Calculated properties

r2SCAN predicts that the (001) surface of Pd in Fm-3m (5.9 Å film) has a surface energy of 1.76 J/m². Experimentally, Pd (fcc, Fm-3m) has a mean surface energy of 2.1 J/m².